Simulation summary

Rb$_{2}$MgClBr$_{3}$ (Immm) by MS-B86bl => calculated minimum vertical band gap 5.040 eV